Simulation summary

With MACE-MPA-0 (machine-learned potential), we obtain for Al2PAs [R3m] a stiffness matrix element C44 of 34.74 GPa, a Hill-averaged Poisson ratio of 0.312, a H_V (empirical estimate) of 5.891 GPa, an aggregate compressional wave velocity V_P of 6.874 km/s, a speed of sound (shear waves, polycrystal) of 3.591 km/s and a Debye temperature from elastic constants of 427.3 K. With rev-vdW-DF2, we obtain for a tantalum-on-titanium substitution (TaTi) (site 3 of 3) in Ge2 Hf1 Si2 Ti3 [Pm] (with 16.7% tantalum) (remark: doubtful: the average over energy may be far from the value at the Fermi level itself, and can even change the other way) a DOS within ~0.4 eV of E_F of 0.483 states/eV per atom.